- Ni adatom on Al(100): transition-state theory on RPBE (remark: the same calculation in r2SCAN+rVV10 missed its lab check on barriers; the adatom is metastable, as it's lower once it enters or rearranges the surface; the prefactor is assumed, and may be tenfold off) surface-diffusion hop rate per path, lowest-barrier direction, 25 °C 5.1e+06 s⁻¹, surface-diffusion hop rate per path, lowest-barrier direction, 100 °C 1.1e+08 s⁻¹, surface-diffusion hop rate per path, lowest-barrier direction, 250 °C 3.7e+09 s⁻¹, surface-diffusion hop rate per path, lowest-barrier direction, 400 °C 2.8e+10 s⁻¹